## TaC in P-6m2, on the lattice of TaN
r2SCAN results
density of states within about 0.2 eV of the Fermi energy: 0.693 states/eV per atom
average Fermi velocity: 4.292 10⁵ m/s